Calculated properties

[SevenNet-l3i5 (machine-learned potential)] RbAgCl3 (space group C2/c) (remark: doubtful: it relaxed to a cell whose proportions differ from the given one's by over 8%): formation enthalpy = -1.1 eV atom⁻¹